Calculated properties

Sr$_2$AsCl (R$\bar{3}$m, #166) by DFT (PBEsol) => CBM effective mass 0.43 m_0
NiPt$_2$W (I4/mmm, #139), at the lattice parameters of WRu$_2$Ni by DFT (r2SCAN) => DOS within ~0.2 eV of E$_F$ 0.613 states/eV per atom, mean magnitude of the group velocity on the Fermi surface 3.741 10⁵ m/s, largest atomic spin magnetic moment 0.000 μB
Al$_2$Ni (P$\bar{6}$2m, #189) by MS-B86bl => E$_f$ -0.45 eV/atom
AuKH$_2$ (Immm, #71) by DFT (r2SCAN) (remark: without LO-TO splitting) => top zone-centre optical mode 1289 cm-1
Zn$_3$Pt$_2$Ca (P6/mmm, #191) by DFT (PBEsol) => compression modulus 117 GPa
NbRh5 (Cmmm) by DFT (LDA) (remark: doubtful: it includes the strain energy of another functional's geometry) => E$_f$ -0.32 eV/atom
kesterite CdCu$_2$GeS$_4$ by DD-RSH-CAM => theoretical E$_g$ (direct) 2.024 eV [experiment: CdCu2GeS4 (orthorhombic, Pmn21): band gap = 2.05 eV]
ordered Sr$_{0.25}$Ca$_{0.75}$Sb$_2$ (Cm, #8) by DFT (PBEsol) => E$_f$ -0.66 eV/atom
YLa$_2$Mg (P4mm, #99), +0.8% (001) biaxial strain by WC => theoretical bandgap energy 0.00 eV
IrRuNb (P6$_3$/mmc, #194) by hybrid DFT (HSE06) => E$_f$ -0.50 eV/atom
RuO$_4$ (I$\bar{4}$2m, #121), pressure: 3 GPa by rVV10 => theoretical bandgap energy 1.90 eV
monoclinic Sr6Sb2AsBr3 (C2/m) by DFT (PBEsol) => volume per atom 34.3 Å³ per atom
Ca$_2$BaBr$_6$ (P$\bar{3}$1m, #162), uniaxial strain ε = +1.2% along [0001] by PET-OMat-S (machine-learned potential) (remark: without LO-TO splitting) => top zone-centre optical mode 198 cm-1
WRb$_3$S$_4$ (I$\bar{4}$3m, #217) by hybrid DFT (HSE06) => DOS within ~0.4 eV of E$_F$ 0.526 states/eV per atom, elastic modulus C$_{11}$ 37.61 GPa, elastic modulus C$_{12}$ 3.39 GPa, elastic modulus C$_{44}$ -3.67 GPa, frequency of the highest optical mode at Γ in the computed cell 438.4 cm-1
Cd$_3$LiCsO$_4$ (Cm, #8) by DFT (PBEsol) => E$_f$ -1.23 eV/atom
NaK$_2$Sb (F$\bar{4}$3m, #216) by DFT (LDA) => volume per atom 30.1 Å³ per atom